Computed values

formula, symmetry, case, theory, remark, result
GaInAsBi, R3m, "(11-20) surface, 8.9 Å film", rSCAN, -, ionization potential 4.69 eV
PdTe2, P-3m1, "neutral Pd interstitial (Pd_{i}), 27-atom supercell, Te-rich conditions", DFT (PBEsol), -, E_form 1.26 eV
ordered Hf0.5Ti0.5SnS4, P3m1, "neutral missing S atom (v_{S}) (site 2 of 8), supercell size: 36 atoms", PBE+D3(BJ), -, average outward breathing displacement of the defect's nearest neighbours 0.001 Å; largest displacement of a host atom 0.715 Å
Sb2SeTe2, R-3m, "2D sheet, 3 ML", PBE+D4, doubtful, electron affinity (EA) 3.42 eV